Relaxed structures from a DFT study of WCl5 adsorbed on bare monoclinic HfO2(001)

They can include metastable forms and reference structures, such as a clean host or a free molecule. Learned potentials proposed many of the starting structures, and made any amorphous part.

A slab (Cl5Hf32O64W, net moment 1 μB), relaxed in r2SCAN+rVV10 with the first 24 atoms held:
102
Lattice="10.179 0 0 0 10.3684 0 0 0 31" pbc="T T F"
O 4.043 3.686 5
O 9.132 3.686 5
O 4.043 8.87 5
O 9.132 8.87 5
O 1.29 1.035 5.263
O 6.38 1.035 5.263
O 1.29 6.219 5.263
O 6.38 6.219 5.263
Hf 2.806 4.949 5.895
Hf 7.896 4.949 5.895
Hf 2.806 10.133 5.895
Hf 7.896 10.133 5.895
Hf 0.106 2.399 6.099
Hf 5.196 2.399 6.099
Hf 0.106 7.583 6.099
Hf 5.196 7.583 6.099
O 1.55 3.67 6.667
O 6.64 3.67 6.667
O 1.55 8.854 6.667
O 6.64 8.854 6.667
O 3.633 1.3 6.998
O 8.723 1.3 6.998
O 3.633 6.484 6.998
O 8.723 6.484 6.998
O 3.921 3.964 7.604
O 9.017 3.969 7.592
O 9.018 9.148 7.585
O 3.919 9.151 7.596
O 0.878 1.597 7.974
O 5.967 1.594 7.981
O 0.877 6.784 7.982
O 5.965 6.778 7.99
Hf 2.456 2.814 8.479
Hf 7.557 2.81 8.465
Hf 2.456 8.004 8.48
Hf 7.555 8.001 8.466
Hf 4.733 0.246 8.81
Hf 9.839 0.235 8.811
Hf 4.747 5.418 8.823
Hf 9.835 5.428 8.819
O 1.238 4.191 9.297
O 6.307 4.156 9.299
O 1.223 9.352 9.313
O 6.298 9.351 9.293
O 3.19 1.314 9.713
O 8.297 1.32 9.712
O 3.199 6.506 9.743
O 8.289 6.513 9.725
O 3.598 3.87 10.239
O 8.687 3.877 10.193
O 3.574 9.043 10.214
O 8.655 9.045 10.182
O 0.493 1.046 10.606
O 5.552 1.015 10.642
O 0.48 6.226 10.642
O 5.545 6.177 10.662
Hf 7.119 4.918 11.126
Hf 2.051 4.97 11.122
Hf 7.11 10.111 11.095
Hf 2.061 10.179 11.124
Hf 9.457 2.402 11.437
Hf 4.382 2.408 11.496
Hf 9.366 7.541 11.467
Hf 4.313 7.551 11.468
O 0.872 3.585 11.92
O 5.982 3.554 12.009
O 5.872 8.771 11.95
O 0.68 8.937 11.988
O 2.891 1.291 12.333
O 7.92 1.266 12.297
O 7.921 6.353 12.345
O 2.788 6.472 12.388
O 8.198 9.03 12.849
O 8.332 3.825 12.919
O 3.109 9.133 12.899
O 3.176 3.971 13.005
O 0.16 1.541 13.227
O 5.278 1.52 13.304
O 0.094 6.736 13.25
O 5.165 6.676 13.298
Hf 6.98 2.482 13.785
Hf 1.631 2.799 13.835
Hf 1.511 8.049 13.781
Hf 9.241 0.06 13.915
Hf 6.626 7.96 13.857
Hf 3.985 0.246 14.07
Hf 9.046 5.406 14.08
Hf 3.738 5.619 14.147
O 0.475 4.22 14.604
O 5.51 4.012 14.66
O 5.426 9.292 14.684
O 0.418 9.311 14.798
O 7.934 1.113 14.873
O 2.615 1.376 14.906
O 7.908 6.826 14.898
O 2.546 6.881 14.977
Cl 7.907 3.876 16.091
Cl 3.05 4.072 16.382
Cl 5.235 6.361 16.386
Cl 5.363 1.625 16.542
W 5.41 3.965 16.463
Cl 5.888 4.109 18.685

A slab (Cl5Hf32O64W, net moment 1 μB), relaxed in r2SCAN+rVV10 with the first 24 atoms held:
102
Lattice="10.179 0 0 0 10.3684 0 0 0 31" pbc="T T F"
O 4.043 3.686 5
O 9.132 3.686 5
O 4.043 8.87 5
O 9.132 8.87 5
O 1.29 1.035 5.263
O 6.38 1.035 5.263
O 1.29 6.219 5.263
O 6.38 6.219 5.263
Hf 2.806 4.949 5.895
Hf 7.896 4.949 5.895
Hf 2.806 10.133 5.895
Hf 7.896 10.133 5.895
Hf 0.106 2.399 6.099
Hf 5.196 2.399 6.099
Hf 0.106 7.583 6.099
Hf 5.196 7.583 6.099
O 1.55 3.67 6.667
O 6.64 3.67 6.667
O 1.55 8.854 6.667
O 6.64 8.854 6.667
O 3.633 1.3 6.998
O 8.723 1.3 6.998
O 3.633 6.484 6.998
O 8.723 6.484 6.998
O 3.92 3.96 7.594
O 9.018 3.969 7.586
O 9.022 9.146 7.587
O 3.921 9.153 7.594
O 0.877 1.591 7.994
O 5.962 1.601 7.999
O 0.877 6.785 7.972
O 5.958 6.784 7.975
Hf 2.453 2.828 8.482
Hf 7.557 2.813 8.463
Hf 2.46 8.001 8.477
Hf 7.568 7.973 8.466
Hf 4.757 0.225 8.827
Hf 9.834 0.224 8.822
Hf 4.755 5.413 8.807
Hf 9.823 5.439 8.807
O 1.216 4.191 9.308
O 6.312 4.151 9.296
O 1.207 9.333 9.348
O 6.351 9.371 9.272
O 3.19 1.314 9.736
O 8.271 1.304 9.739
O 8.239 6.433 9.659
O 3.204 6.492 9.721
O 3.552 3.842 10.213
O 8.659 3.84 10.186
O 8.733 9.028 10.192
O 3.593 9.051 10.176
O 5.573 6.172 10.61
O 0.508 6.294 10.612
O 5.504 0.945 10.713
O 0.444 1.028 10.652
Hf 2.05 4.997 11.105
Hf 7.146 4.97 11.088
Hf 7.165 10.102 11.103
Hf 2.085 10.222 11.112
Hf 4.372 7.583 11.43
Hf 4.26 2.337 11.504
Hf 9.336 2.357 11.458
Hf 9.616 7.704 11.548
O 5.822 3.626 11.942
O 0.69 3.697 11.943
O 6.055 8.652 11.867
O 0.957 8.945 12.168
O 2.877 6.482 12.349
O 8.108 6.465 12.258
O 2.668 1.341 12.365
O 7.829 1.26 12.371
O 3.087 3.941 12.871
O 8.181 3.908 12.885
O 3.503 9.001 12.854
O 8.34 9.138 12.86
O 5.341 6.624 13.214
O 0.006 1.534 13.3
O 0.312 6.787 13.299
O 5.066 1.533 13.368
Hf 1.501 2.838 13.703
Hf 6.952 7.739 13.689
Hf 6.517 2.887 13.807
Hf 9.234 5.379 13.909
Hf 1.908 8.026 13.928
Hf 4.016 5.409 13.992
Hf 8.796 0.421 14.136
Hf 4.351 10.245 14.256
O 5.941 9.183 14.599
O 0.472 4.184 14.665
O 5.38 4.168 14.747
O 7.889 6.4 14.864
O 7.526 1.606 14.958
O 2.884 6.669 14.977
O 2.522 9.695 15.08
O 2.64 1.923 15.174
Cl 9.873 8.788 15.346
Cl 10.138 1.363 16.364
W 2.29 0.809 16.583
Cl 4.696 0.54 16.736
Cl 1.906 9.405 17.968
Cl 2.364 2.349 18.266
